Calculated properties

Calculations on the reaction Si2H6(g) → SiH3* + SiH3* (dissociative adsorption; the two halves go to the two atoms of one dimer) at whichever two nearby dimer atoms give the lowest path (bare Si and bare Si) on clean Si(001)-(2×1) under +1.5% biaxial strain (surface cell area 2.44 nm²) with r²SCAN+rVV10 (remark: not checked against measurements) yield a reactant adsorption energy (negative if bound) of -0.57 eV and a reaction energy from separated reactants to product of -2.61 eV.
With RPBE//r²SCAN+rVV10, we obtain for the reaction Ge2H6(g) → GeH3* + GeH3* (dissociative adsorption; GeH3 goes to the Ge atom and GeH3 to the Si atom) at neighbouring atoms of two dimers in one row (bare Si and bare Ge) on otherwise H-covered Si(001)-2×1 (2.36 nm² cell) (remark: not checked against measurements) a reactant adsorption energy (negative if bound) of -0.11 eV and a reaction energy from separated reactants to product of -1.85 eV.
Calculations on the reaction O-SiMe3* + NH3 → O-H* + SiMe3(NH2) (inhibitor's displacement; following O-H* + SiMe3(NMe2) → O-SiMe3* + HNMe2; the grafted Si is bonded to one O of the surface) on hydroxylated (101) surface of α-cristobalite SiO2, 4.9 OH nm⁻², all single silanols (surface cell area 1.63 nm²) with RPBE//r²SCAN+rVV10 (remark: not checked against measurements) yield a reactant adsorption energy (negative if bound) of -0.33 eV, a reaction energy ΔE, separated reactants → separated products of 0.55 eV, a reaction energy from separated reactants to adsorbed products, before desorption of 0.42 eV and an energy of desorption of the gaseous product of 0.13 eV.
With ωB97M-V//r²SCAN+rVV10, we obtain for the reaction N2(g) → N2* (addition to dangling bonds; one N atom bonds to each site) at an atom of a step's edge and a top atom bonded to it (bare C and bare Si) on stepped (0001) surface of 4H-SiC (bilayer step height), all other surface sites capped by H (surface cell area 2.62 nm²) (remark: not checked against measurements) a reactant adsorption energy (negative if bound) of -0.26 eV and a reaction energy from separated reactants to product of 1.09 eV.